Simulation summary

vdW-DF-cx run on NbCdI4 [C2/m] finished: DOS within ~0.2 eV of E_F = 0.705 states/eV per atom
GGA-PBEsol run on RuAl₃ [Pm-3n] finished: DOS within ~0.2 eV of E_F = 0.365 states/eV per atom
r2SCAN-L run on NbRh₂Pd [P4/mmm] finished: DOS within ~0.2 eV of E_F = 0.797 states/eV per atom, mean carrier speed at the Fermi energy = 3.264 10⁵ m/s
PBEsol+SOC run on AgAlF₆ [R-3] (remark: doubtful: a missing or small moment may come from starting with too little spin, or none) finished: DOS within ~0.2 eV of E_F = 1.317 states/eV per atom
r2SCAN+rVV10 run on Sc₂MoAl₅ [I4mm] finished: DOS within ~0.2 eV of E_F = 0.431 states/eV per atom
HSE06+D3(BJ) run on ordered Zr₀.₅Ti₀.₅Te₂ [C2/m] finished: DOS within ~0.2 eV of E_F = 0.225 states/eV per atom
r²SCAN run on Zr2N [P-31m] finished: DOS within ~0.2 eV of E_F = 0.800 states/eV per atom
SCAN+rVV10 run on ZrReS₂Te₂ [P3m1] finished: DOS within ~0.2 eV of E_F = 0.489 states/eV per atom
optB88-vdW run on AuCu₆Zn [P4/mmm], in the unit cell of NiCu₆Zn finished: DOS within ~0.2 eV of E_F = 0.246 states/eV per atom
vdW-DF3-opt1 run on NiCu₂Al [P4/mmm] finished: DOS within ~0.2 eV of E_F = 0.463 states/eV per atom, mean carrier speed at the Fermi energy = 5.484 10⁵ m/s
WC run on ScAgAu [I4mm] finished: DOS within ~0.2 eV of E_F = 0.378 states/eV per atom, mean carrier speed at the Fermi energy = 5.362 10⁵ m/s
LDA (VWN) run on Ni5Al3 [Cmmm], +2% biaxial strain in the (100) plane finished: DOS within ~0.2 eV of E_F = 0.525 states/eV per atom
TM run on TaRhIr₂ [P4/mmm] finished: DOS within ~0.2 eV of E_F = 0.372 states/eV per atom, mean carrier speed at the Fermi energy = 6.132 10⁵ m/s
OFR2 run on WCrB₂ [Amm2] finished: DOS within ~0.2 eV of E_F = 0.539 states/eV per atom, mean carrier speed at the Fermi energy = 4.293 10⁵ m/s
GGA-PBEsol run on Hf2GaSb3 [P-4m2], at 3 GPa finished: DOS within ~0.2 eV of E_F = 0.355 states/eV per atom
vdW-DF3-opt2 run on HfMo₂Si₂C₅ [P3m1] finished: DOS within ~0.2 eV of E_F = 0.368 states/eV per atom
DFT-LDA run on HfRu₃N₄ [Pm-3m] finished: DOS within ~0.2 eV of E_F = 1.200 states/eV per atom, spin polarization ratio near the Fermi energy = 5.31 %, largest on-site spin moment = 0.303 Bohr magnetons
DFT-LDA run on titanium triselenide [P2₁/m], [010]–[100] shear strain: +3.6% finished: DOS within ~0.2 eV of E_F = 0.190 states/eV per atom, energy relative to the unstrained structure = 1.855 meV/atom, shear stress τ = 0.841 GPa
r2SCAN+D3(BJ) run on SbO2At [Cmcm] finished: DOS within ~0.2 eV of E_F = 0.307 states/eV per atom
GGA-PBEsol run on vanadium diboride [R-3m], [0001] axis strained by +1.6%, remaining dimensions unchanged finished: DOS within ~0.2 eV of E_F = 0.200 states/eV per atom, energy relative to the unstrained structure = 4.073 meV/atom, uniaxial stress (tension positive) = 9.520 GPa
SOGGA11 run on SrMgPtGe2 [I-4m2] finished: DOS within ~0.2 eV of E_F = 0.363 states/eV per atom
BEEF-vdW run on CaPt₃B [P4mm], in the unit cell of LaPt₃B finished: DOS within ~0.2 eV of E_F = 0.365 states/eV per atom
GGA-PBEsol run on ZrIrCu [Cmcm], at 10 GPa finished: DOS within ~0.2 eV of E_F = 0.565 states/eV per atom
HSE run on MgPd3Ag2 [P-3m1] finished: DOS within ~0.2 eV of E_F = 0.175 states/eV per atom